Simulation summary

We ran PBEsol on Pb<sub>2</sub>Zn<sub>2</sub>STe<sub>3</sub> [Pm] and found that its average distance from the Pb site to its 4 nearest neighbors is 3.103 Å.
When Pb<sub>3</sub>GeSi<sub>2</sub>N<sub>8</sub> [Pm] is calculated with PBEsol, the average distance from the Pb site to its 4 nearest neighbors is 2.144 Å.
We ran PBE on PbGe<sub>9</sub> [Cm] and found that its average distance from the Pb site to its 4 nearest neighbors is 2.721 Å.
When SnGe7Pb4 [Cm] is calculated with PBE, the average distance from the Pb site to its 4 nearest neighbors is 2.798 Å.
We ran PBEsol on PbSi<sub>5</sub>N<sub>8</sub> [Pm] and found that its average distance from the Pb site to its 4 nearest neighbors is 2.081 Å.
When Pb<sub>7</sub>GeO<sub>8</sub> [Cm] is calculated with rev-vdW-DF2, the average distance from the Pb site to its 4 nearest neighbors is 2.425 Å.
We ran PBEsol on Pb2Hg2SeTe3 [Pm] and found that its average distance from the Pb site to its 4 nearest neighbors is 3.120 Å.
We ran r²SCAN on PbSi<sub>3</sub> [P2/m] and found that its average distance from the Pb site to its 4 nearest neighbors is 2.679 Å.